First-principles data

## Mn adatom on free-standing monolayer 2H-WSe2
r2SCAN+rVV10 results
stable charge state at midgap Fermi level: 1 e

## Ga adatom on free-standing monolayer 2H-WS2
rev-vdW-DF2 results
stable charge state at midgap Fermi level: 1 e

## atomic fluorine adsorbed on suspended monolayer 2H-MoS2 subjected to 4% equibiaxial tension
rev-vdW-DF2 results
stable charge state at midgap Fermi level: 0.00 e

## S on Se's site in free-standing monolayer GeSe (puckered)
dielectric-dependent range-separated hybrid r2SCAN results
stable charge state at midgap Fermi level: 0.00 e
sole stable charge state: 0.00 e